crystal, space group, case, functional, remark, calculated bandgap energy [eV]
CuRb₂S₄V, Fddd, -, r2SCAN+D3(BJ)-ATM, -, 1.5
Al₃Co₃Li₃NbTa₂, Imm2, -, evGW0@PBEsol, -, 0.8
CoPt2Ni2Si4, P3m1, -, GGA-PBEsol, -, 0.0
C₂TeY₄, -, "film with its surfaces parallel to the (112̄0) planes, about 7 Å thick (on the ordered crystal's own axes), with S for the outermost Te", HSE06, -, 0.0
Au₅Cu, -, "film with its surfaces parallel to the (100) planes, about 10 Å thick, with Pd for the outermost Au", GGA-PBEsol, -, 0.0
As₂BaCaZn, Cmc2₁, -, r²SCAN, -, 0.8
INaO₆Pd (112̄0), P312, 5.1 Å film, WC, doubtful: the gap is so narrow that the bands may be crossed or inverted, 0.1
Co₄IrRu₂, Cm, -, r²SCAN, -, 0.0
In₃S₄, Fd3̄m, -, HSE06, -, 0.0
CoPdTi₂ (110), P4/mmm, 5.9 Å film, PBEsol+DMFT, -, 0.0
CuK₂NbSe₄ (100), Fddd, 4.3 Å film, HSE06, "doubtful: a missing or small moment may come from starting with too little spin, or none", 0.0
CoCuPt₂, R3m, -, HSE06, -, 0.0